At the r²SCAN+D3(BJ) level, Ge(Sb) (5-fold site) in Sr2Ir4SnSb3 (C222) (1 of 9 replaced) (remark: doubtful: it includes the strain energy of another functional's geometry) shows a substitution energy of -0.05 eV.

According to PET-OMat-S (machine-learned potential), ordered Cd0.2Zn0.8S0.6Se0.4 (I-4m2) has a bulk modulus of 60 GPa.

According to r²SCAN, Pb(Tl) (site 1 of 2) in RbLaTl2I6 (R3) (1 of 6 replaced) has a lattice constant a of 8.736 Å, a lattice constant c of 22.72 Å, a mean distance from the doped site to its 6 nearest neighbours of 3.261 Å and a change in volume per atom of -1.736 %.

According to r²SCAN, the (110) facet of NbNi2Al (P4/mmm) (d_slab = 5.9 Å) has a surface energy of 2.14 J/m².

According to HSE06, the (100) facet of ordered Cd0.4Zn0.6S0.8Se0.2 (I-4m2) (d_slab = 3.9 Å) has an electron affinity of 3.15 eV.

At the HSE06 level, P substituting for Se (site 1 of 7) in Cd5Zn2Se7 (Cm) (1 in 21) shows a calculated widest gap near the Fermi level of 1.283 eV and a calculated gap between filled and empty levels of 0.000 eV.

According to HSE06, the (110) facet of GdHg (Pm-3m) (d_slab = 7.8 Å) has a work function of 3.49 eV.

According to HSE06, the (010) facet of ordered Sn0.5Ge0.25Si0.25 (Pm) (hydrogen-terminated film, 10.6 Å thick) (remark: doubtful: it includes the strain energy of another functional's geometry) has a surface energy relative to the bulk and H2 molecules of 0.231 J/m².

At the PET-OMat-S (machine-learned potential) level, Ti2NbIn (Cmcm) shows an energy of formation of -0.16 eV per atom.

According to PET-MAD-S 1.6+D3(BJ) (machine-learned potential), the (010) facet of Cs2AgNbS4 (Fddd) (d_slab = 14.1 Å) has a surface energy of 0.33 J/m².

At the HSE06 level, Ti substituting for V (4-fold site) in V3C2 (Cmcm) (1 in 18) shows a substitution energy of -0.04 eV.

At the r²SCAN level, the (11-20) surface of YNi2CuGa4 (R-3m) (8.1 Å film) (remark: doubtful) shows a density of states within about 0.2 eV of the Fermi level of 0.422 states/eV per atom.

At the GGA-PBEsol level, La3Ni3Au3Sn5Sb (P2) (far pair) (remark: doubtful: the reference from which the result counts may be unsound) shows an interaction energy of the pair (negative for attraction) of -0.001 eV.

According to HSE06, Hf substituting for In in ZnInAlTe4 (I-4) (1 in 5) has a substitution energy of 0.61 eV.

According to GGA-PBEsol, In substituting for Zn in Ba2ZnBi2 (C2/c) (1 in 6) has a substitution energy of 0.40 eV.

At the r²SCAN+rVV10 level, Mn(As) (6-fold site) in As2Se3 (C2/m) (1 of 12 replaced) shows a lattice constant a of 13.56 Å, a lattice constant b of 3.738 Å, a lattice constant c of 9.454 Å, a mean distance from the doped site to its 6 nearest neighbours of 2.594 Å and a change in volume per atom of -1.439 %.

At the rev-vdW-DF2 level, Mg4Pd6SnPb (C2/m) (remark: doubtful: it includes the strain energy of another functional's geometry) shows an energy of formation of -0.44 eV per atom.

According to HISS, the (110) facet of Ga2SiS (I-42d) (d_slab = 7.8 Å) has a calculated band gap of 1.99 eV.

According to MS0, Cu(Au) in TiCo4Au (F-43m) (1 of 4 replaced) (remark: doubtful) has a density of states within about 0.4 eV of the Fermi level of 0.710 states/eV per atom, a spin polarisation near the Fermi level of -44.55 %, a net spin moment of the cell of 20.75 μB and a largest spin moment on one atom of 1.700 μB.

According to r²SCAN, Po2SO3 (Pn-3m) has a density of 8.381 g/cm³, a mean distance to the nearest neighbour of 2.521 Å, a lattice constant a of 5.822 Å, a mean distance from O to its 4 nearest neighbours of 2.521 Å and a mean distance from S to its 4 nearest neighbours of 2.521 Å.

According to BEEF-vdW, Sr3LaPt8 (Cm) has a density of states within about 0.4 eV of the Fermi level of 0.589 states/eV per atom.

According to TM, Fe2Co3Ni4 (C2/m) has a net moment of 1.46 μB per atom.

According to r²SCAN+D3(BJ), Mg2Ti3AlS8 (R-3m) has a density of states within about 0.4 eV of the Fermi level of 0.402 states/eV per atom, a spin polarisation near the Fermi level of 95.32 % and a largest spin moment on one atom of 0.841 μB.

According to GGA-PBEsol, the (001) facet of Pt8PdAl2 (C2/m) (d_slab = 11.9 Å) has a surface energy of 2.10 J/m².

At the HSE06 level, the (001) facet of Ta3Al (Cmcm) (d_slab = 9.3 Å) shows a work function of 4.94 eV.

At the GGA-PBEsol level, S(As) (site 1 of 2) in Ga5As3Se3 (Pmm2) (1 of 12 replaced) shows a substitution energy of 0.31 eV.

At the AM05 level, Sr4SiGe3F4 (Pm) (remark: doubtful: it includes the strain energy of another functional's geometry) shows an energy of formation of -2.13 eV per atom.

At the mBEEF level, the (11-20) surface of NaMgCuF6 (P312) (10.3 Å film) (remark: doubtful: it includes the strain energy of another functional's geometry) shows a surface energy of 0.83 J/m².

According to r²SCAN, In(i)^{0} in YIn3Te4 (R-3m) (supercell of 32 atoms) has a density of states within about 0.4 eV of the Fermi level of 0.301 states/eV per atom.

At the r²SCAN level, PbGe3Si14C2 (Pm) shows an energy of formation of 0.29 eV per atom.

At the GGA-PBEsol level, Mo(Cr) (next to 8 Al and 6 Cr) in CrAl (Pnma) (1 of 16 replaced) (remark: doubtful) shows a largest spin moment on one atom of 0.165 μB.

Experiment gives TbB6 (Pm-3m) a work function of 3.26 eV (thermionic emission). At the GGA-PBEsol level, the (111) facet of TbB6 (Pm-3m) (d_slab = 9.4 Å) shows a work function of 4.54 eV.